First-principles data

We ran DFT (r2SCAN) on the Al-S pair (Al on Cu's site and S on Cu's site) in copper (Cu) (Fm-3m) (separated by 2.83 Å, their lattice sites by 2.53 Å, 4 host atoms adjacent to both, 108-site supercell) and found that its shortest S-Cu distance is 2.37 Å and its displacement of S off the lattice site is 0.24 Å.
When the aqueous ligand substitution [TeO(OH)5]⁻ + C2H5NO2 → [TeO(C2H4NO2)(OH)4]⁻ + H2O (ligand, in any protonation state: glycinate) is calculated with ωB97M-V/C-PCM//B3LYP-D4 with no outer waters (remark: not checked against measurements, and ωB97M-V/SMD's mean absolute error on binding constants is 8.1 log units), the log10 of the equilibrium constant at 25 °C is -1.6.